Simulation summary

According to PBEsol+DMFT, Rb₂MnSe₂ (Ibam) (remark: not the ground state) has a largest lasting moment of a d shell in the paramagnet of 4.783 μB and a largest instantaneous moment of a d shell of 4.806 μB.

At the PBEsol+DMFT level, the (001) surface of PdNi2P (Cmcm) (9.7 Å film) shows a largest lasting moment of a d shell in the paramagnet of 0.131 μB, a largest instantaneous moment of a d shell of 0.992 μB and a mass enhancement of the quasiparticles of 1.391.

At the PBEsol+DMFT level, NbCo (Pnma) shows a largest lasting moment of a d shell in the paramagnet of 0.127 μB, a largest instantaneous moment of a d shell of 1.740 μB and a mass enhancement of the quasiparticles of 1.241.

According to PBEsol+DMFT, RhPdNiAl (F4̄3m) has a largest lasting moment of a d shell in the paramagnet of 0.736 μB and a largest instantaneous moment of a d shell of 1.135 μB.

According to PBEsol+DMFT, a neutral v_V center in VSnS₃Te (P3m1) (periodic cell with 24 atoms) has a largest lasting moment of a d shell in the paramagnet of 0.859 μB and a largest instantaneous moment of a d shell of 1.938 μB.

According to PBEsol+DMFT, a neutral Mn interstitial in Mn4FeGe3 (P-31m) (32-atom cell) has a largest lasting moment of a d shell in the paramagnet of 3.115 μB and a largest instantaneous moment of a d shell of 3.363 μB.

According to PBEsol+DMFT, a two-dimensional structure of CaMnCl₆ (C2) (layer number N = 1) has a largest lasting moment of a d shell in the paramagnet of 3.235 μB and a largest instantaneous moment of a d shell of 3.445 μB.

At the PBEsol+DMFT level, the (0 0 1) VSiO₃ surface (C2/c) (7.4 Å thin film) (remark: not the ground state) shows a largest lasting moment of a d shell in the paramagnet of 2.949 μB and a largest instantaneous moment of a d shell of 3.021 μB.